Relaxed structures from a DFT study of Co on W's site at the ⟨100⟩ edge dislocation in W (Im-3m)

They can include metastable forms and reference structures, such as a clean host or a free molecule. Learned potentials proposed many of the starting structures, and made any amorphous part.

The defect in the dipole's cell (CoW587), relaxed in PBEsol with the first 380 atoms held:
588
Lattice="33.445 0 0 0.0809 31.2054 2.2307 0 0 8.9226" pbc="T T T"
W 2.45 0.112 2.232
W 15.821 0.064 2.232
W 5.795 0.27 2.232
W 12.425 0.322 2.232
W 9.115 0.389 2.233
W 24.232 1.835 2.231
W 20.968 1.888 2.232
W 27.504 1.912 2.231
W 30.802 2.045 2.232
W 17.658 2.068 2.232
W 0.664 2.185 2.232
W 3.999 2.333 2.232
W 14.274 2.309 2.232
W 7.396 2.539 2.232
W 10.779 2.627 2.232
W 22.636 4.068 2.231
W 25.859 4.076 2.231
W 19.402 4.161 2.232
W 29.096 4.163 2.231
W 16.137 4.323 2.232
W 32.348 4.284 2.231
W 2.171 4.414 2.232
W 12.809 4.541 2.233
W 5.481 4.56 2.232
W 8.957 4.834 2.232
W 21.084 6.326 2.231
W 24.266 6.288 2.231
W 27.449 6.329 2.231
W 17.896 6.437 2.232
W 30.641 6.422 2.231
W 0.392 6.541 2.232
W 14.69 6.59 2.232
W 3.595 6.667 2.232
W 11.393 6.681 2.233
W 6.807 6.814 2.232
W 22.718 8.534 2.231
W 25.854 8.534 2.232
W 19.59 8.608 2.232
W 28.993 8.598 2.231
W 16.487 8.743 2.232
W 32.126 8.707 2.232
W 1.792 8.837 2.232
W 13.454 8.913 2.232
W 4.85 8.987 2.232
W 7.802 9.185 2.233
W 10.563 9.183 2.232
W 21.205 10.814 2.231
W 24.3 10.77 2.231
W 27.401 10.803 2.231
W 18.135 10.932 2.232
W 30.495 10.9 2.231
W 0.12 11.032 2.232
W 15.109 11.109 2.232
W 3.159 11.185 2.232
W 12.132 11.34 2.232
W 6.156 11.366 2.233
W 9.147 11.52 2.232
W 31.969 13.237 2.232
W 16.683 13.304 2.232
W 1.557 13.392 2.232
W 13.679 13.516 2.232
W 4.576 13.559 2.232
W 7.603 13.698 2.233
W 10.657 13.694 2.232
W 33.437 15.603 2.232
W 3.022 15.76 2.233
W 6.063 15.893 2.233
W 9.124 15.944 2.233
W 12.184 15.875 2.233
W 1.46 17.969 2.232
W 4.512 18.101 2.233
W 13.72 18.072 2.232
W 7.584 18.179 2.233
W 10.661 18.172 2.233
W 2.935 20.306 2.233
W 6.028 20.403 2.233
W 9.13 20.437 2.233
W 12.224 20.392 2.233
W 4.436 22.608 2.233
W 7.576 22.673 2.232
W 10.712 22.672 2.233
W 2.789 24.784 2.233
W 5.981 24.877 2.233
W 9.164 24.918 2.233
W 12.345 24.88 2.233
W 1.082 26.922 2.233
W 4.334 27.044 2.233
W 14.027 27.045 2.232
W 7.571 27.131 2.233
W 10.794 27.138 2.233
W 32.765 29.021 2.232
W 15.771 29.138 2.232
W 2.628 29.161 2.232
W 5.926 29.295 2.233
W 12.462 29.318 2.232
W 9.198 29.371 2.233
W 17.608 31.142 2.232
W 30.98 31.095 2.232
W 0.782 0.036 4.463
W 4.119 0.189 4.463
W 14.101 0.205 4.463
W 7.46 0.346 4.463
W 10.766 0.388 4.463
W 22.601 1.844 4.462
W 25.863 1.861 4.462
W 19.317 1.969 4.462
W 29.15 1.976 4.462
W 32.454 2.115 4.462
W 15.971 2.182 4.463
W 2.324 2.257 4.463
W 5.684 2.424 4.463
W 12.457 2.529 4.462
W 9.075 2.605 4.463
W 21.022 4.102 4.462
W 24.245 4.059 4.462
W 27.475 4.113 4.462
W 17.77 4.238 4.462
W 30.719 4.221 4.462
W 0.532 4.348 4.462
W 14.488 4.428 4.463
W 3.808 4.481 4.462
W 7.179 4.674 4.463
W 10.594 4.912 4.462
W 22.674 6.297 4.462
W 25.855 6.3 4.462
W 19.489 6.374 4.462
W 29.042 6.37 4.462
W 16.29 6.512 4.463
W 32.237 6.48 4.462
W 1.988 6.603 4.462
W 5.187 6.731 4.463
W 13.061 6.655 4.463
W 8.479 6.904 4.462
W 24.284 8.525 4.462
W 21.151 8.563 4.462
W 27.423 8.559 4.462
W 30.56 8.65 4.462
W 18.032 8.67 4.462
W 0.24 8.77 4.463
W 14.951 8.826 4.463
W 3.329 8.908 4.463
W 11.968 9.009 4.462
W 6.335 9.067 4.464
W 9.197 9.36 4.463
W 22.75 10.782 4.462
W 25.85 10.777 4.462
W 28.95 10.845 4.462
W 19.666 10.865 4.462
W 16.614 11.014 4.463
W 32.033 10.962 4.462
W 1.644 11.107 4.463
W 13.614 11.212 4.463
W 4.661 11.273 4.463
W 7.637 11.475 4.463
W 10.658 11.481 4.463
W 0.043 13.313 4.463
W 15.179 13.408 4.463
W 3.068 13.475 4.463
W 6.085 13.639 4.463
W 12.176 13.619 4.463
W 9.13 13.722 4.463
W 1.507 15.683 4.463
W 4.54 15.831 4.463
W 13.7 15.797 4.463
W 7.59 15.933 4.464
W 10.656 15.926 4.463
W 2.984 18.04 4.463
W 12.194 18.133 4.463
W 6.046 18.15 4.464
W 9.123 18.187 4.464
W 4.48 20.361 4.463
W 7.579 20.429 4.463
W 10.68 20.424 4.464
W 2.869 22.557 4.463
W 6.007 22.647 4.463
W 12.279 22.643 4.463
W 9.146 22.681 4.463
W 4.387 24.836 4.464
W 7.574 24.906 4.463
W 10.756 24.91 4.463
W 2.711 26.986 4.463
W 5.955 27.093 4.463
W 9.185 27.148 4.463
W 12.408 27.104 4.463
W 0.975 29.091 4.463
W 4.28 29.231 4.463
W 14.113 29.237 4.463
W 7.566 29.345 4.463
W 10.829 29.363 4.463
W 32.647 31.17 4.463
W 2.45 0.112 6.693
W 15.821 0.064 6.694
W 5.795 0.27 6.694
W 12.425 0.322 6.694
W 9.115 0.389 6.694
W 24.232 1.835 6.693
W 20.968 1.888 6.693
W 27.504 1.912 6.693
W 30.802 2.045 6.693
W 17.658 2.068 6.693
W 0.664 2.185 6.693
W 3.999 2.333 6.693
W 14.274 2.309 6.694
W 7.396 2.539 6.694
W 10.779 2.627 6.694
W 22.636 4.068 6.693
W 25.859 4.076 6.693
W 19.402 4.161 6.693
W 29.096 4.163 6.693
W 16.137 4.323 6.693
W 32.348 4.284 6.693
W 2.171 4.414 6.693
W 12.809 4.541 6.694
W 5.481 4.56 6.694
W 8.957 4.834 6.694
W 21.084 6.326 6.693
W 24.266 6.288 6.693
W 27.449 6.329 6.693
W 17.896 6.437 6.693
W 30.641 6.422 6.693
W 0.392 6.541 6.693
W 14.69 6.59 6.693
W 3.595 6.667 6.693
W 11.393 6.681 6.694
W 6.807 6.814 6.693
W 22.718 8.534 6.693
W 25.854 8.534 6.693
W 19.59 8.608 6.693
W 28.993 8.598 6.693
W 16.487 8.743 6.693
W 32.126 8.707 6.693
W 1.792 8.837 6.693
W 13.454 8.913 6.693
W 4.85 8.987 6.694
W 7.802 9.185 6.694
W 10.563 9.183 6.694
W 21.205 10.814 6.693
W 24.3 10.77 6.692
W 27.401 10.803 6.693
W 18.135 10.932 6.693
W 30.495 10.9 6.693
W 0.12 11.032 6.693
W 15.109 11.109 6.693
W 3.159 11.185 6.693
W 12.132 11.34 6.693
W 6.156 11.366 6.694
W 9.147 11.52 6.694
W 31.969 13.237 6.693
W 16.683 13.304 6.693
W 1.557 13.392 6.693
W 13.679 13.516 6.694
W 4.576 13.559 6.694
W 7.603 13.698 6.694
W 10.657 13.694 6.694
W 33.437 15.603 6.694
W 3.022 15.76 6.694
W 6.063 15.893 6.694
W 9.124 15.944 6.694
W 12.184 15.875 6.694
W 1.46 17.969 6.694
W 4.512 18.101 6.694
W 13.72 18.072 6.694
W 7.584 18.179 6.694
W 10.661 18.172 6.694
W 2.935 20.306 6.694
W 6.028 20.403 6.694
W 9.13 20.437 6.694
W 12.224 20.392 6.694
W 4.436 22.608 6.694
W 7.576 22.673 6.694
W 10.712 22.672 6.694
W 2.789 24.784 6.694
W 5.981 24.877 6.694
W 9.164 24.918 6.694
W 12.345 24.88 6.694
W 1.082 26.922 6.694
W 4.334 27.044 6.694
W 14.027 27.045 6.694
W 7.571 27.131 6.694
W 10.794 27.138 6.694
W 32.765 29.021 6.693
W 15.771 29.138 6.694
W 2.628 29.161 6.694
W 5.926 29.295 6.694
W 12.462 29.318 6.694
W 9.198 29.371 6.694
W 17.608 31.142 6.693
W 30.98 31.095 6.693
W 0.782 0.036 8.924
W 4.119 0.189 8.924
W 14.101 0.205 8.925
W 7.46 0.346 8.925
W 10.766 0.388 8.925
W 22.601 1.844 8.924
W 25.863 1.861 8.924
W 19.317 1.969 8.924
W 29.15 1.976 8.924
W 32.454 2.115 8.924
W 15.971 2.182 8.924
W 2.324 2.257 8.924
W 5.684 2.424 8.925
W 12.457 2.529 8.924
W 9.075 2.605 8.925
W 21.022 4.102 8.924
W 24.245 4.059 8.924
W 27.475 4.113 8.924
W 17.77 4.238 8.924
W 30.719 4.221 8.924
W 0.532 4.348 8.924
W 14.488 4.428 8.925
W 3.808 4.481 8.924
W 7.179 4.674 8.924
W 10.594 4.912 8.924
W 22.674 6.297 8.924
W 25.855 6.3 8.924
W 19.489 6.374 8.924
W 29.042 6.37 8.923
W 16.29 6.512 8.924
W 32.237 6.48 8.924
W 1.988 6.603 8.924
W 5.187 6.731 8.925
W 13.061 6.655 8.925
W 8.479 6.904 8.924
W 24.284 8.525 8.924
W 21.151 8.563 8.924
W 27.423 8.559 8.924
W 30.56 8.65 8.924
W 18.032 8.67 8.924
W 0.24 8.77 8.924
W 14.951 8.826 8.924
W 3.329 8.908 8.924
W 11.968 9.009 8.924
W 6.335 9.067 8.925
W 9.196 9.36 8.925
W 22.75 10.782 8.924
W 25.85 10.777 8.924
W 28.95 10.845 8.924
W 19.666 10.865 8.924
W 16.614 11.014 8.925
W 32.033 10.962 8.924
W 1.644 11.107 8.925
W 13.614 11.212 8.924
W 4.661 11.273 8.925
W 7.637 11.475 8.925
W 10.658 11.481 8.925
W 0.043 13.313 8.925
W 15.179 13.408 8.924
W 3.068 13.475 8.924
W 6.085 13.639 8.925
W 12.176 13.619 8.925
W 9.13 13.722 8.925
W 1.507 15.683 8.924
W 4.54 15.831 8.924
W 13.7 15.797 8.924
W 7.59 15.933 8.924
W 10.656 15.926 8.924
W 2.984 18.04 8.924
W 12.194 18.133 8.924
W 6.046 18.15 8.924
W 9.123 18.187 8.924
W 4.48 20.361 8.924
W 7.579 20.429 8.924
W 10.68 20.424 8.924
W 2.869 22.557 8.924
W 6.007 22.647 8.924
W 12.279 22.643 8.924
W 9.146 22.681 8.924
W 4.387 24.836 8.924
W 7.574 24.906 8.924
W 10.756 24.91 8.924
W 2.711 26.986 8.924
W 5.955 27.093 8.924
W 9.185 27.148 8.924
W 12.408 27.104 8.924
W 0.975 29.091 8.924
W 4.28 29.231 8.924
W 14.113 29.237 8.924
W 7.566 29.345 8.924
W 10.829 29.363 8.924
W 32.647 31.17 8.924
W 22.768 13.037 2.231
W 25.845 13.028 2.231
W 19.711 13.14 2.231
W 28.917 13.106 2.231
W 21.247 15.34 2.232
W 24.305 15.265 2.232
W 27.367 15.31 2.232
W 30.409 15.446 2.232
W 18.223 15.513 2.231
W 15.212 15.706 2.232
W 22.776 17.526 2.229
W 25.826 17.508 2.231
W 28.851 17.649 2.231
W 19.763 17.712 2.231
W 31.87 17.817 2.232
W 16.756 17.912 2.231
W 24.292 19.698 2.207
W 27.268 19.836 2.225
W 21.329 19.9 2.224
W 30.263 20.024 2.231
W 18.344 20.111 2.23
W 33.305 20.177 2.232
W 15.305 20.278 2.232
W 25.603 22.014 2.218
W 22.95 22.076 2.186
W 28.547 22.22 2.231
W 20.036 22.305 2.231
W 31.622 22.372 2.232
W 1.297 22.5 2.231
W 16.967 22.466 2.232
W 13.847 22.598 2.231
W 26.57 24.375 2.219
W 22.04 24.523 2.234
W 29.81 24.537 2.231
W 18.754 24.617 2.232
W 33.028 24.666 2.232
W 15.539 24.767 2.232
W 24.461 26.36 2.229
W 27.92 26.632 2.226
W 20.618 26.674 2.23
W 31.246 26.789 2.231
W 17.295 26.882 2.231
W 22.649 28.577 2.231
W 26.024 28.657 2.227
W 19.155 28.899 2.229
W 29.417 28.865 2.229
W 24.314 30.815 2.231
W 21.004 30.886 2.231
W 27.63 30.93 2.229
W 24.306 13.019 4.462
W 21.235 13.077 4.462
W 27.383 13.056 4.462
W 18.193 13.216 4.462
W 30.446 13.166 4.462
W 22.774 15.285 4.462
W 25.838 15.273 4.462
W 19.732 15.421 4.462
W 28.89 15.375 4.462
W 31.923 15.525 4.463
W 16.718 15.61 4.462
W 24.301 17.492 4.462
W 21.26 17.599 4.462
W 27.344 17.564 4.462
W 30.36 17.734 4.462
W 18.261 17.812 4.463
W 33.385 17.896 4.462
W 15.243 18 4.463
W 22.783 19.731 4.462
W 25.794 19.726 4.462
W 28.762 19.936 4.462
W 19.844 20.017 4.463
W 31.779 20.103 4.462
W 1.393 20.246 4.463
W 16.832 20.198 4.462
W 13.77 20.342 4.463
W 24.242 21.818 4.462
W 27.087 22.136 4.461
W 21.506 22.23 4.463
W 30.092 22.299 4.463
W 18.501 22.387 4.463
W 33.183 22.439 4.463
W 15.409 22.537 4.463
W 24.925 24.293 4.463
W 28.217 24.473 4.462
W 20.373 24.56 4.462
W 31.424 24.604 4.463
W 1.187 24.727 4.463
W 17.148 24.694 4.462
W 13.944 24.831 4.463
W 22.833 26.29 4.463
W 26.23 26.523 4.462
W 29.604 26.721 4.462
W 18.942 26.782 4.462
W 32.891 26.858 4.463
W 15.661 26.967 4.463
W 24.351 28.599 4.462
W 20.97 28.681 4.463
W 27.736 28.776 4.462
W 31.097 28.946 4.462
W 17.457 29.025 4.462
W 22.663 30.818 4.462
W 25.968 30.857 4.462
W 19.328 31.001 4.462
W 29.307 31.014 4.462
W 22.768 13.037 6.693
W 25.845 13.028 6.693
W 19.711 13.14 6.693
W 28.917 13.106 6.693
W 21.247 15.34 6.693
W 24.305 15.265 6.692
W 27.367 15.31 6.692
W 30.408 15.446 6.693
W 18.223 15.513 6.694
W 15.212 15.706 6.693
W 22.776 17.526 6.695
W 25.826 17.508 6.693
W 28.851 17.649 6.693
W 19.762 17.712 6.693
W 31.87 17.817 6.693
W 16.756 17.912 6.693
W 24.292 19.698 6.718
W 27.268 19.836 6.698
W 21.329 19.9 6.702
W 30.263 20.024 6.694
W 18.344 20.111 6.694
W 33.305 20.177 6.693
W 15.305 20.278 6.693
W 25.602 22.014 6.705
W 22.95 22.078 6.739
W 28.546 22.221 6.693
W 20.036 22.305 6.694
W 31.622 22.372 6.693
W 1.297 22.5 6.695
W 16.967 22.466 6.692
W 13.847 22.598 6.694
W 26.57 24.375 6.706
W 22.039 24.523 6.69
W 29.81 24.537 6.694
W 18.754 24.617 6.693
W 33.028 24.666 6.693
W 15.539 24.767 6.693
W 24.461 26.361 6.695
W 27.92 26.632 6.698
W 20.618 26.674 6.694
W 31.246 26.789 6.694
W 17.296 26.882 6.694
W 22.649 28.577 6.694
W 26.024 28.657 6.697
W 19.154 28.899 6.695
W 29.417 28.865 6.695
W 24.314 30.815 6.693
W 21.004 30.886 6.693
W 27.63 30.93 6.695
W 24.306 13.02 8.923
W 21.235 13.078 8.923
W 27.384 13.056 8.923
W 18.193 13.217 8.924
W 30.446 13.167 8.924
W 22.773 15.286 8.923
W 25.838 15.273 8.923
W 19.734 15.423 8.923
W 28.89 15.375 8.923
W 31.923 15.526 8.924
W 16.718 15.611 8.924
W 24.299 17.488 8.923
W 21.262 17.605 8.923
W 27.346 17.558 8.923
W 30.36 17.733 8.924
W 18.261 17.814 8.924
W 33.385 17.897 8.924
W 15.244 18 8.924
W 25.791 19.727 8.923
W 22.788 19.773 8.924
W 28.76 19.939 8.923
W 19.844 20.023 8.924
W 31.779 20.105 8.924
W 1.394 20.246 8.924
W 16.832 20.202 8.924
W 13.77 20.343 8.924
Co 24.327 21.691 8.922
W 27.01 22.131 8.923
W 21.597 22.24 8.924
W 30.066 22.299 8.924
W 18.53 22.389 8.924
W 33.178 22.439 8.924
W 15.416 22.536 8.924
W 24.746 24.143 8.924
W 20.377 24.549 8.923
W 28.206 24.462 8.924
W 31.424 24.601 8.924
W 1.187 24.727 8.924
W 17.147 24.692 8.924
W 13.943 24.831 8.924
W 22.832 26.269 8.925
W 26.166 26.462 8.923
W 29.597 26.714 8.924
W 18.945 26.776 8.923
W 32.889 26.856 8.924
W 15.662 26.966 8.924
W 24.347 28.594 8.923
W 20.974 28.681 8.924
W 27.713 28.754 8.923
W 31.095 28.945 8.924
W 17.459 29.024 8.924
W 22.664 30.817 8.923
W 25.967 30.856 8.924
W 19.328 31.002 8.924
W 29.303 31.01 8.924
